First-principles data

FeGaGe (F$\bar{4}$3m) | HSE06 hybrid DFT (remark: doubtful: a missing or small moment may come from starting with too little spin, or none) | density of states within about 0.2 eV of the Fermi energy 0.702 states/eV per atom | average electron speed at the Fermi level 5.435 10⁵ m/s
PtAu$_2$In (P4/mmm) | mBEEF | E$_f$ -0.22 eV atom⁻¹